Calculated properties

* AgCu2AsSe3S (Cm, No. 8): OFR2 (remark: doubtful: it includes the strain energy of another functional's geometry) excess enthalpy over a mechanical mixture of I-42m AgCu2AsS4 and I-42m AgCu2AsSe4 2.037 meV per atom
* Ag2Cu4As2Se3S5 (Cm, No. 8): DFT (PBEsol) excess enthalpy over a mechanical mixture of I-42m AgCu2AsS4 and I-42m AgCu2AsSe4 4.873 meV per atom